Calculated properties

Task: estimate the r2SCAN+rVV10 result for a TaS2(0001)/Ca2V2O7(001) junction (remark: this method failed a lab check: work of separation).
Answer: W_sep 0.348 J/m^2

Q: What does r2SCAN+rVV10 give for a rhombohedral MoS2(0001)/hexagonal MoTe2(0001) junction, fit 2?
A: The W_sep is 0.318 J/m^2, the minimum interfacial distance is 3.59 Å and the dipole potential step across the interface is 0.130 eV.

Q: What does r2SCAN+rVV10 give for the rock salt-type LiF(001)–Au(001) interface (remark: this method failed a lab check: a work of adhesion's change between two substrates)?
A: The W_sep is 0.410 J/m^2, the work of adhesion Wad (at most 2γ_metal) is 0.412 J/m^2 and the contact angle (CA) is 135 deg.

Task: estimate the r2SCAN+rVV10 result for an YSb(100)/CuSe2(101) junction.
Answer: W_sep 0.959 J/m^2, minimum interfacial distance 2.88 Å and ΔΦ (YSb relative to CuSe2) -1.15 eV

Task: estimate the r2SCAN+rVV10 result for a Ti6O(0001)/MoSe2(0001) junction (remark: this method failed a lab check: work of separation).
Answer: W_sep 1.71 J/m^2

Q: What does r2SCAN+rVV10 give for P63mc CdS(10-10) on R-3m LaSb5O12(10-11)?
A: The W_sep is 0.639 J/m^2, the minimum interfacial distance is 1.64 Å and the dipole potential step across the interface is -0.210 eV.

Task: estimate the r2SCAN+rVV10 result for I4/mmm Ba2HfS4(110) on I-42d CuGaSe2(101).
Answer: W_sep 0.645 J/m^2, minimum interfacial distance 2.19 Å and dipole potential step across the interface -0.0184 eV

Q: What does r2SCAN+rVV10 give for a Hf2Ge(101)/Cu(111) junction, fit 3?
A: The W_sep is 3.01 J/m^2, the minimum interfacial distance is 2.37 Å and the ΔΦ (Hf2Ge relative to Cu) is -1.42 eV.

Task: estimate the r2SCAN+rVV10 result for a CaTiO3(100)/Cu3VS4(110) junction.
Answer: W_sep 0.922 J/m^2, minimum interfacial distance 1.90 Å and dipole potential step across the interface -0.0468 eV

Q: What does r2SCAN+rVV10 give for P213 CoSi(100) on Pm-3m LaSn3(100)?
A: The W_sep is 2.27 J/m^2, the minimum interfacial distance is 2.43 Å and the ΔΦ (CoSi relative to LaSn3) is 1.28 eV.

Q: What does r2SCAN+rVV10 give for Aem2 Ta3S2(010) on F-43m ZrCoBi(110) (remark: this method failed a lab check: work of separation)?
A: The W_sep is 1.25 J/m^2.

Task: estimate the r2SCAN+rVV10 result for C2/m Nb6C5(021) on F-43m ZnSe(110) (remark: this method failed a lab check: work of separation).
Answer: W_sep 1.30 J/m^2

Task: estimate the r2SCAN+rVV10 result for a Ti5Al2C3(0001)/bcc W(110) junction.
Answer: W_sep 4.91 J/m^2, minimum interfacial distance 2.62 Å and ΔΦ (Ti5Al2C3 relative to W) -0.260 eV

Task: estimate the r2SCAN+rVV10 result for an Os(0001)/HfB12(111) junction.
Answer: W_sep 6.06 J/m^2, minimum interfacial distance 2.27 Å and ΔΦ (Os relative to HfB12) -0.535 eV

Task: estimate the r2SCAN+rVV10 result for a MgAg(100)/WC(10-10) junction.
Answer: W_sep 2.62 J/m^2, minimum interfacial distance 2.17 Å and ΔΦ (MgAg relative to WC) -2.01 eV

Task: estimate the r2SCAN+rVV10 result for a ZnO(10-10)/CaO2H2(0001) junction.
Answer: W_sep 0.880 J/m^2, minimum interfacial distance 1.51 Å and dipole potential step across the interface 2.92 eV

Task: estimate the r2SCAN+rVV10 result for an In(110)/Y2Si2O7(110) junction (remark: this method failed a lab check: work of separation).
Answer: W_sep 0.534 J/m^2

Q: What does r2SCAN+rVV10 give for P-3m1 Nd2O2S(01-11) on F-43m ZnSe(110), fit 2?
A: The W_sep is 0.459 J/m^2, the minimum interfacial distance is 1.99 Å and the dipole potential step across the interface is -1.11 eV.

Q: What does r2SCAN+rVV10 give for a TiC(100)/Pt(100) junction?
A: The W_sep is 3.79 J/m^2, the minimum interfacial distance is 2.07 Å and the ΔΦ (TiC relative to Pt) is -1.18 eV.

Q: What does r2SCAN+rVV10 give for P4/mbm Mo3B2(100) on Fm-3m MnO(100) (remark: this method failed a lab check: work of separation)?
A: The W_sep is 2.97 J/m^2.

Task: estimate the r2SCAN+rVV10 result for a NiS(11-20)/Ir(111) junction.
Answer: W_sep 2.50 J/m^2, minimum interfacial distance 2.24 Å and ΔΦ (NiS relative to Ir) -0.283 eV

Task: estimate the r2SCAN+rVV10 result for a LiI(100)/ZnIn2Te4(001) junction, fit 2.
Answer: W_sep 0.474 J/m^2, minimum interfacial distance 2.82 Å and dipole potential step across the interface -0.674 eV

Task: estimate the r2SCAN+rVV10 result for a ZnSe(111)B/SnSe(100) [Pnma] junction, fit 2.
Answer: W_sep 0.526 J/m^2, minimum interfacial distance 2.45 Å and dipole potential step across the interface 0.944 eV

Q: What does r2SCAN+rVV10 give for a SrCuAs(0001)/Sb2TeSe2(0001) junction?
A: The W_sep is 0.903 J/m^2 and the minimum interfacial distance is 3.37 Å.